With GGA-PBEsol, we obtain for the Ru3PtNi2(100) surface in Pmma, No. 51 (7.4 Å thick film) an electronic density of states near the Fermi level (within about 0.2 eV) of 1.704 states/eV per atom.